Calculated properties

At the DFT-PBEsol level, MgScS2I (space group I-4m2) (-0.75% biaxial strain in the (001) plane) shows a theoretical smallest direct gap of 2.160 eV. According to PBE0, La<sub>2</sub>BiAlO<sub>6</sub> (space group No. 148) has a theoretical smallest direct gap of 4.098 eV.